Computed values

Task: estimate the r²SCAN+rVV10 result for Ba2 Bi2 Sr1 (P-3m1).
Answer: average Ba vibrational frequency ω_av 78 cm-1, average Sr vibrational frequency ω_av 77 cm-1 and average Bi vibrational frequency ω_av 65 cm-1

Task: estimate the r2SCAN result for Hf5Ge3 (P63/mcm).
Answer: a-axis CTE at 300 K 5.6 ppm/°C, b-axis CTE at 300 K 5.6 ppm/°C and lattice thermal expansion coefficient (1/c)(dc/dT) at 300 K 12.3 ppm/°C

Q: What does r²SCAN+U give for Gd2 Mo2 O7 (I41/a)?
A: The compressive thermal stress along a per unit temperature rise in a fixed cell at 300 K is 5.1 MPa/K, the temperature derivative of thermal pressure in the b direction at 300 K is 5.1 MPa/K and the thermal pressure coefficient along the c axis at 300 K is 5.5 MPa/K.

Task: estimate the r2SCAN result for As1 P1 Sn1 Zn1 (I212121).
Answer: c_V(298 K) 0.317 J/(g K)

Task: estimate the r²SCAN+rVV10 result for CaLaAgTe2Se (Cmcm) (at 300 K).
Answer: a-axis κ_ph within one 100 nm crystallite 1.0 W/(m·K), b-axis lattice thermal conductivity of a single 100 nm grain 0.53 W/(m·K) and c-axis κ_ph within one 100 nm crystallite 0.65 W/(m·K)

Task: estimate the r2SCAN result for La1 O3 Pt1 (Pbcm) (temperature: 300 K).
Answer: lattice thermal conductivity along the a axis 3.6 W/(m·K), κ_L,b 3.9 W/(m·K) and κ_lat (c axis) 6.8 W/(m·K)

Task: estimate the r2SCAN result for Al3 Ca3 Nb1 O14 Si2 (P321).
Answer: average on-site force constant of Ca 108 N/m, average on-site force constant of Al 415 N/m, average on-site force constant of Nb 520 N/m, average on-site force constant of Si 758 N/m and average on-site force constant of O 289 N/m

Task: estimate the r²SCAN+U result for Ba3 Hf1 O9 V2 (C2) (temperature: 300 K).
Answer: phonon thermal conductivity (κ_ph) 5.0 W/(m·K), lattice contribution to thermal conductivity in the isotopically pure limit 5.0 W/(m·K), lattice thermal conductivity at a crystallite size of 100 nm 3.5 W/(m·K), lattice contribution to the thermal diffusivity 2.0 mm²/s, isochoric volumetric heat capacity 2.55 MJ/(m³ K) and heat-capacity-weighted mean anharmonic linewidth relative to frequency (%) 2.2

Task: estimate the r²SCAN and r²SCAN+rVV10 result for Al3 In1 Sb4 (P-43m) (remark: signs depend on the cell's orientation).
Answer: linear electro-optic coefficient r41 -2.47 pm/V

Task: estimate the r²SCAN+U and HSE06 result for Fe1 Mg2 O6 Te1 (P1) (remark: signs depend on the cell's orientation).
Answer: piezoelectric coefficient e11 -0.22 C m⁻², piezoelectric coefficient e12 0.21 C m⁻², piezoelectric coefficient e13 -0.02 C m⁻², piezoelectric coefficient e14 0.19 C m⁻², piezoelectric coefficient e15 -0.17 C m⁻² and piezoelectric coefficient e16 0.19 C m⁻²

Task: estimate the r²SCAN and r²SCAN+rVV10 result for S3 Sb1 Tl3 (R3m) (remark: signs depend on the cell's orientation).
Answer: lattice-mediated part of the Pockels coefficient r51 1.46 pm/V, lattice-mediated part of the Pockels coefficient r33 0.22 pm/V, lattice-mediated part of the Pockels coefficient r13 0.85 pm/V and lattice-mediated part of the Pockels coefficient r22 -0.05 pm/V

Q: What does r²SCAN with spin–orbit coupling give for hole-type charge carriers in In1 S3 Sc1 (P21/m)?
A: The absolute Seebeck coefficient S(T = 900 K) at doping level N = 1e+18 cm⁻³ is 676 uV/K, the absolute Seebeck coefficient S(T = 900 K) at doping level N = 1e+19 cm⁻³ is 478 uV/K, the absolute Seebeck coefficient S(T = 900 K) at doping level N = 1e+20 cm⁻³ is 285 uV/K and the absolute Seebeck coefficient S(T = 900 K) at doping level N = 1e+21 cm⁻³ is 127 uV/K.

Task: estimate the r²SCAN with spin–orbit coupling result for conduction-band electrons in Ba1 Ga4 O7 (C2/c).
Answer: absolute Seebeck coefficient S(T = 300 K) at doping level N = 1e+18 cm⁻³ -368 uV/K, absolute Seebeck coefficient S(T = 300 K) at doping level N = 1e+19 cm⁻³ -181 uV/K and absolute Seebeck coefficient S(T = 300 K) at doping level N = 1e+20 cm⁻³ -53 uV/K

Task: estimate the HSE06 with spin–orbit coupling result for electrons in Sr2ScNbO6 (P21/c).
Answer: absolute Seebeck coefficient S(T = 300 K) at doping level N = 1e+18 cm⁻³ -575 uV/K, absolute Seebeck coefficient S(T = 300 K) at doping level N = 1e+19 cm⁻³ -383 uV/K, absolute Seebeck coefficient S(T = 300 K) at doping level N = 1e+20 cm⁻³ -222 uV/K and absolute Seebeck coefficient S(T = 300 K) at doping level N = 1e+21 cm⁻³ -92 uV/K

Q: What does r²SCAN+U give for Ca5 Cl1 Cr3 O12 (P63)?
A: The u_rms,∥c(Ca, 298 K) is 0.091 angstrom, the root-mean-square displacement of calcium perpendicular to the c axis at 298 K is 0.109 angstrom, the u_rms,∥c(Cr, 298 K) is 0.096 angstrom, the root-mean-square displacement of chromium perpendicular to the c axis at 298 K is 0.083 angstrom, the u_rms,∥c(Cl, 298 K) is 0.176 angstrom and the root-mean-square displacement of chlorine perpendicular to the c axis at 298 K is 0.116 angstrom.

Task: estimate the r2SCAN result for A15 V3Ir.
Answer: plasma frequency 4.0 eV, ⟨v_F²⟩^(1/2) 0.44 ×10⁶ m/s, DOS at E_F summed over both spin channels 0.42 per eV per atom, electron-phonon coupling strength 0.23, electron-phonon coupling parameter for transport 0.24 and λ_tr-weighted median phonon energy 28 meV